Computed values

r2SCAN+rVV10 run on Ga4PAs3 in Amm2, (001) in-plane biaxial strain of -3% finished: me* = 0.42 m₀ [experiment: GaP0.25As0.75 (alloy, F-43m): electron mass 0.15 m_e (5.7e+18 carriers per cm³, 300 K, n-type, reflectivity and Faraday rotation)]
PBE+D3(BJ) run on W3MoS8 in Imm2, (010) in-plane biaxial strain of +2.25% finished: me* = 0.54 m₀
r2SCAN+rVV10 run on WMo2O6 in P3m1 finished: me* = 0.64 m₀
SCAN run on Al2InGaO6 in R3 finished: me* = 0.31 m₀
PBEsol+D3 run on In2SeS in P6_3mc finished: me* = 0.09 m₀
revTPSS run on Sn3PO4F3 in R3, +1% biaxial strain in the (0001) plane finished: me* = 0.84 m₀
PBEsol run on manganese titanate-I, (0001) in-plane biaxial strain of -3% finished: me* = 1.93 m₀
PBEsol run on Sr2HfZrO6 in Fm-3m finished: me* = 0.48 m₀
revPBE run on MgCdZnO3 in P3m1 finished: me* = 0.16 m₀
r2SCAN run on LuAl3O6 in R3, +0.8% [1-100] uniaxial strain finished: me* = 0.39 m₀
LDA run on Sc2SSeTe, two-dimensional crystal finished: me* = 0.71 m₀
r2SCAN run on LiCO2 in P21/c (remark: doubtful) finished: me* = 2.59 m₀